Task: estimate the r2SCAN result for rock salt BaS ((111) in-plane biaxial strain of +1.5%, no out-of-plane cell relaxation).
Answer: CBM effective mass 0.45 m0